Simulation summary

1. HfO2 in the centrosymmetric, antipolar orthorhombic Pbca structure, lattice-matched to the polar phase's (101) plane under -2% biaxial strain, in its own preferred orientation by energy: HSE06 on r²SCAN+rVV10 geometries (remark: not checked against measurements) relative energy with respect to the ferroelectric Pca2_1 film -24.3 meV per formula unit